Simulation summary

Calculations on Nb3GeC2 (No. 194) with r²SCAN yield a colour parameter L* of 81, a color coordinate a* of -3, a b* of 7 and a chroma in the CIE L*a*b* colour space of 8. Calculations on LaAsO3 (No. 11) with r²SCAN shifted to the HSE06 gap yield a long-wavelength limit of the optical refractive index n∞ of 2.09, a high-frequency relative permittivity of 4.38, a n(589 nm) of 2.15, a long-wavelength Δn of 0.049, a birefringence (λ = 589 nm) of 0.054 and a reciprocal dispersive power of 29. Calculations on Ti2NbGa (Cmcm) with r²SCAN yield a mean imaginary dielectric constant ε₂ due to interband transitions at wavelengths of 800 to 2500 nm of 48. Calculations on Ca2MgPt4Sn3 (P-4m2) with r²SCAN yield a (ρλ)_max (worst transport axis) of 27.2 ×10⁻¹⁶ Ω m². Calculations on Rb5Au3O2 (No. 55) with r²SCAN+rVV10 yield a mean Bader effective charge QB of Rb of 0.79 e, a mean Bader effective charge QB of Au of -0.49 e and a mean Bader effective charge QB of O of -1.24 e. Calculations on Pd2AuSb (No. 225) with r²SCAN yield a computed Eg^SOC of 0.00 eV. Calculations on manganese(II) borohydride (Mn(BH4)2) (No. 142) with r²SCAN yield a mean local plus induced spin moment per Mn atom of 4.95 μB. Calculations on MoNi4Cu2 (No. 65) with r²SCAN yield an ε″ (interband, 0.5 eV) of 80, an ε″ (interband, 0.75 eV) of 80, an ε″ (interband, 1 eV) of 55, an ε″ (interband, 1.25 eV) of 44, an ε″ (interband, 1.5 eV) of 36 and an ε″ (interband, 2 eV) of 33. Calculations on NbCrMnAl (No. 216) with r²SCAN yield a m(Nb) of -0.53 μB, a m(Cr) of 2.44 μB, a m(Mn) of 1.16 μB and a m(Al) of -0.05 μB. With r²SCAN+U+rVV10, we obtain for Tl2CaFeCl6 (P21/c) a magnetic moment of 0.00 Bohr magnetons per atom. Calculations on Ba2Ca2Mg (No. 139) with r²SCAN yield an electron occupation of the 5p subshell per barium atom of 6.0 and a normalized first moment of the occupied Ba 5p projected density of states about EF of -14.38 eV. With r²SCAN+rVV10, we obtain for BaSrRhP (No. 38) a σ_abs/V for a small spherical nanoparticle in water at λ = 400–700 nm of 16 μm²/μm³ and a σ_abs/V for a small spherical nanoparticle in water at λ = 700–1350 nm of 2.6 μm²/μm³.